Calculated properties

Calculations on germanium at the scandium position in L12 Al₃Sc with RPBE (remark: not checked against measurements) yield a one third of the trace of the isotropic elastic dipole tensor, Tr(P)/3 (positive if the defect expands the lattice) of 1.3 eV. Calculations on S on C's site in C in Fd-3m (in its lowest form at each charge) with HSE06 yield a one third of the trace of the isotropic elastic dipole tensor, Tr(P)/3, in the +2 charge state with the Fermi energy at the valence-band edge (positive if the defect expands the lattice) of 22.1 eV. With r2SCAN, we obtain for cadmium at the aluminum position in CsCl-type NiAl (remark: not checked against measurements) a one third of the trace of the isotropic elastic dipole tensor, Tr(P)/3 (positive if the defect expands the lattice) of 6.9 eV. With DD-r²SCAN, we obtain for a vacant arsenic site in Al1 As1 (lowest-energy structure taken separately for each charge) (remark: not checked against measurements) a one third of the trace of the isotropic elastic dipole tensor, Tr(P)/3, in the +1 charge state with the Fermi energy at the valence-band edge (positive if the defect expands the lattice) of -5.4 eV.